When Li2Co3NbO8 [P6_3mc, no. 186] (under uniaxial strain of -1.2% in the [11-20] direction) is calculated with PBE, the cell length a is 5.764 Å, the c-axis length is 9.372 Å, the density ρ is 5.111 g/cm³, the average nearest-neighbour interatomic distance is 1.885 Å, the smallest first-neighbour distance of lithium is 1.767 Å and the longest Li bond length in the first coordination shell is 2.026 Å.
We ran HSE06@PBE on GeSi2N4 [Pm, no. 6] (under uniaxial strain of -2% in the [001] direction) and found that its computed VBM–CBM gap is 4.87 eV.
When MoCo3GeSi3 [R3, no. 146] (under 6 GPa pressure) is calculated with PBE, the near-Fermi-level density of states (DOS, window half-width ≈ 0.2 eV) is 0.754 states/eV per atom.
We ran PBEsol on Bi3AlO6 [R3] (remark: doubtful: the cell is unstable against strain in DFT) and found that its GH is 29.35 GPa, its E_VRH is 80.66 GPa, its C11 is 180.3 GPa, its C12 is 134.4 GPa, its C13 is 75.60 GPa and its C33 is 106.4 GPa.